Calculated properties

Task: estimate the DFT (PBE) result for PdPtF₆ (R-3).
Answer: K0 26 GPa

Q: What does PET-MAD-S 1.6 (machine-learned potential) give for TiSn₃S₈ (R-3m)?
A: The K0 is 47 GPa.

Q: What does PET-OMat-S (machine-learned potential) give for Ti₅Nb₂N₇ (C2/m)?
A: The K0 is 275 GPa.

Task: estimate the PET-OMat-S (machine-learned potential) result for CsCl-type IrAl.
Answer: K0 229 GPa

Task: estimate the PET-OMAD-S (machine-learned potential) result for Ta3NbWMo3 (Cmm2).
Answer: K0 218 GPa

Q: What does MACE-MPA-0 (machine-learned potential) give for Zn₂Al₅ (C2/m)?
A: The K0 is 75 GPa.

Task: estimate the PET-OMat-S (machine-learned potential) result for RbTi2PCl6 (P4/mmm).
Answer: K0 36 GPa

Task: estimate the EAM (force field) result for FeCo2Pd (P4/mmm).
Answer: K0 166 GPa

Task: estimate the PET-OMAD-S (machine-learned potential) result for SrAlGeH (P3m1).
Answer: K0 50 GPa

Q: What does DFT (PBE) give for rock-salt NbC (Fm-3m)?
A: The K0 is 301 GPa.
In experiments on it, the bulk modulus is 320 GPa (298 K, isothermal).

Q: What does Stillinger-Weber (force field) give for Cd₂ZnSe₃ (P3m1)?
A: The K0 is 58 GPa.

Task: estimate the DFT (PBEsol) result for NiTi₂ (Fm-3m).
Answer: K0 129 GPa